DFT (LDA) predicts that a sheet of HfZrTaSe6 (P312) (1 layer) has a work function of 5.26 eV.
PET-MAD-S 1.6 (machine-learned potential) gives substitutional bromine on the selenium site (next to 2 Nb and 1 W) in WNbS₃Se (P1) (1 in 4) (remark: doubtful: it includes the strain energy of another functional's geometry) a substitution energy E_sub of -0.31 eV.
SevenNet-l3i5 (machine-learned potential) gives GaAlIn₂O₆ (R3) a bulk modulus K of 182 GPa.
DFT (LDA) gives a neutral vacancy on the antimony sublattice (next to 3 Se and 3 Te) in Sb₂Se₂Te (R3m) (35-atom cell, from the pure elements) (remark: doubtful: it includes the strain energy of another functional's geometry) an E_form of 2.26 eV.
MACE-MPA-0+D3(BJ) (machine-learned potential) predicts that Al4In2WO12 (P1) has a Voigt–Reuss–Hill shear modulus of 58.83 GPa, a polycrystalline Young's modulus (Hill) of 159.3 GPa, a Γ-point frequency of the computational cell's topmost phonon branch of 880.6 cm^-1, a mixing enthalpy with respect to R3̄ Al₆WO₁₂ and R3̄ In₆WO₁₂ of 53.64 meV/atom, a Poisson's ratio from the Hill-averaged bulk and shear moduli of 0.354 and a polycrystalline P-wave velocity of 6.587 km/s.
r2SCAN+D3(BJ)+SOC gives neutral antisite hafnium on the zirconium sublattice in a sheet of ZrHf₂SeS₅ (36-atom cell, from the pure elements) (remark: doubtful: it includes the strain energy of another functional's geometry) an E_form of -0.04 eV.
rSCAN gives NiCsCl₃ (P6₃/mmc) (remark: doubtful: it includes the strain energy of another functional's geometry) a formation energy per atom of -1.57 eV per atom.
revPBE+D3(BJ) predicts that the (100) facet of Sn₄CuAu₃ (C2/m) (10.8 Å film) has a work function of 4.46 eV.
HSE06@PBE gives YNaS₂ (R3̄m) a calculated minimum direct energy gap of 4.262 eV.
As measured, In0.4Ga0.6Sb (alloy, F-43m) has a band gap of 0.4 eV (polycrystal, 300 K, electrical and optical). r2SCANh predicts that ordered In₀.₄Ga₀.₆Sb (C2) has a calculated largest energy gap near the Fermi level of 0.761 eV and a calculated gap between the highest occupied and lowest unoccupied levels of 0.761 eV.
r2SCAN+D3(BJ) predicts that a neutral interstitial carbon atom in MoTe₂ (P2₁/m) (24-atom cell) has a DOS near E_F (about ±0.4 eV) of 0.294 states/eV per atom.
DFT-PBE gives the (101̄0) facet of hcp Ni (17.2 Å film) a magnetic moment per atom of 0.66 μ_B/atom.
DFT-PBEsol predicts that the (110) facet of AlFe₂V (Fm3̄m) (6.0 Å film) (remark: doubtful) has a surface energy of 3.15 J/m2.
PBE0@PBE predicts that neutral antisite zirconium on the iodine sublattice in a sheet of ZrPI (36-atom cell) (remark: doubtful) has an electron affinity (EA) of 4.11 eV.
DFT-PBE predicts that the (112̄0) facet of ordered In₀.₅Ga₀.₅As (P3m1) (8.3 Å film) has an electron affinity (EA) of 3.84 eV.
DFT-PBEsol predicts that the (110) facet of RuMoSi (F4̄3m) (4.1 Å film) has a DOS near E_F (about ±0.2 eV) of 0.913 states/eV per atom.